First-principles data

Within DFT-PBEsol, Cd5S3Se2 (space group R-3m) is found to have a density of 6.554 g/cm³, a mean distance to the nearest neighbour of 2.734 Å, a lattice constant a of 3.876 Å, a lattice constant c of 47.67 Å and a mean distance from the Cd site to its 6 nearest neighbours of 2.745 Å.
PbSi₃ (space group C2/m) was studied in DFT-r2SCAN, where its density equals 4.971 g/cm³, its mean distance to the nearest neighbour equals 2.426 Å, its lattice constant a equals 13.60 Å, its lattice constant b equals 4.093 Å, its lattice constant c equals 7.091 Å and its β of the conventional cell equals 99.28 °.
Within DFT-r2SCAN, Li₂YScSe₃S (space group Pm) is found to have a density of 4.071 g/cm³, a mean distance to the nearest neighbour of 2.706 Å, a lattice constant a of 6.781 Å, a lattice constant b of 3.920 Å, a lattice constant c of 6.809 Å and a β of the conventional cell of 110.1 °.
Within DFT-r2SCAN, MgNbZn2 (space group Fm-3m) is found to have a density of 6.364 g/cm³, a mean distance to the nearest neighbour of 2.760 Å, a lattice constant a of 6.373 Å and a mean distance from the Nb site to its 8 nearest neighbours of 2.760 Å.
Within DFT-r2SCAN, MnPSe (space group Pmn21) is found to have a density of 6.301 g/cm³, a mean distance to the nearest neighbour of 2.275 Å, a lattice constant a of 2.955 Å, a lattice constant b of 5.055 Å, a lattice constant c of 5.817 Å and a mean distance from the Mn site to its 6 nearest neighbours of 2.319 Å.
Within DFT-r2SCAN, TiMoCSi (space group Pmm2) is found to have a density of 5.725 g/cm³, a mean distance to the nearest neighbour of 2.263 Å, a lattice constant a of 2.923 Å, a lattice constant b of 5.631 Å, a lattice constant c of 6.481 Å and a mean distance from the Mo site to its first shell of neighbours of 2.143 Å.
Within DFT-r2SCAN, Ga₂S₂Te (space group I4₁md) is found to have a density of 4.220 g/cm³, a mean distance to the nearest neighbour of 2.350 Å, a lattice constant a of 7.139 Å, a lattice constant c of 10.23 Å and a mean distance from S to its 3 nearest neighbours of 2.331 Å.
Within DFT-r2SCAN, ZrTe (space group Fm3̄m) is found to have a density of 7.185 g/cm³, a mean distance to the nearest neighbour of 2.935 Å, a lattice constant a of 5.870 Å and a shortest distance from Zr to another atom of 2.935 Å.
ordered MgS₀.₂₅Se₀.₇₅ (space group Pm3̄m) (-1.6% [110] uniaxial strain) was studied in DFT-r2SCAN, where its density equals 3.897 g/cm³, its mean distance to the nearest neighbour equals 2.683 Å, its shortest distance from Mg to its first shell of neighbours equals 2.683 Å, its longest distance from Mg to its first shell of neighbours equals 2.710 Å and its mean transverse strain equals 0.344 %.
CaLaYZn (space group I4/mmm) was studied in DFT-PBEsol, where its density equals 4.589 g/cm³, its mean distance to the nearest neighbour equals 3.226 Å, its lattice constant a equals 5.207 Å, its lattice constant c equals 17.79 Å and its mean distance from the Y site to its 5 nearest neighbours equals 3.097 Å.
Within DFT-r2SCAN, ScPdCu (space group I4mm) is found to have a density of 7.514 g/cm³, a mean distance to the nearest neighbour of 2.744 Å, a lattice constant a of 3.347 Å, a lattice constant c of 8.477 Å and a mean distance from the Sc site to its 10 nearest neighbours of 2.775 Å.
Within DFT-r2SCAN, In₇PAs₆ (space group R3m) is found to have a density of 5.422 g/cm³, a mean distance to the nearest neighbour of 2.625 Å, a lattice constant a of 4.301 Å, a lattice constant c of 73.67 Å and a mean distance from the In site to its 4 nearest neighbours of 2.633 Å.